Simulation summary

| Formula | Space group | Case | Method | Remark | Result |
|---|---|---|---|---|---|
| hcp Ru | P63/mmc | - | AM05 | - | density of states within about 0.2 eV of the Fermi level 0.766 states/eV per atom; mean Fermi velocity 6.743 10⁵ m/s |
| RhPt3 | Pmmm | - | LDA (VWN) | doubtful: it includes the strain energy of another functional's geometry | energy relative to the Pm-3m structure 2.69 meV/atom |
| AlNbO4 | F-43m | - | HSE06 | without LO-TO splitting | top optical phonon 1065 cm⁻¹ |
| MgSc2SnO6 | R3 | pressurized to 4 GPa | PBEsol | - | calculated smallest direct gap 3.932 eV |
| Mg4Bi2AsPO12 | Amm2 | pressurized to 6 GPa | SOGGA | - | volume 11.9 Å³ per atom |
| TiSn2O6 | P-31m | at the lattice parameters of ZrSn2O6 | LDA | - | calculated smallest direct gap 2.232 eV |
| WIrO4 | Cmmm | - | HSE06 | - | lowest optical phonon at the zone centre (negative if imaginary) 74.33 cm⁻¹ |
| Ru2CuAl | P4/mmm | at the lattice parameters of Pt2CuAl | LDA | - | density of states within about 0.2 eV of the Fermi level 1.095 states/eV per atom; mean Fermi velocity 3.326 10⁵ m/s |
| ordered Cd0.5Zn0.5SiSb2 | I-4 | - | AM05 | - | energy of formation 0.07 eV per atom |
| CeSnO4 | P4/mmm | - | rev-vdW-DF2 | - | volume 12.8 Å³ per atom |
| Mg2Si | Fm-3m | shear strain of +1.5% between the [001] and [110] directions | r2SCAN | - | mean distance to the nearest neighbour 2.724 Å; shortest distance from Si to its first shell of neighbours 2.724 Å; longest distance from Si to its first shell of neighbours 2.757 Å |
| La4Cu2O | I4/mmm | - | HSE06 | without LO-TO splitting | top optical phonon 331 cm⁻¹ |